DFT results

Formula, Symmetry, Functional, Remark, Calculated electronic band gap [eV], experiment
calcium ferrite-type strontium scandate, -, DFT (PBEsol), -, 3.42, -
ErNiGa2, #63, r2SCAN meta-GGA, 4f levels left out, 0.00, -
pyrochlore yttrium dititanate, -, evGW0, -, 5.26, -
BaGe7N10, #7, G0W0 with spin-orbit coupling, -, 4.16, -
Ba2CaMgAl2F14, C2/c, r²SCAN+rVV10, -, 8.44, -
Sc2Hf4SnSb, #38, r2SCAN meta-GGA, -, 0.00, -
AlSi28C3, #217, B3LYP, -, 0.00, -
Ba2LaBiO6, #12, HSE06 hybrid DFT, -, 3.54, "optical gap 1.77 eV (monoclinic double perovskite, powder, diffuse reflectance)"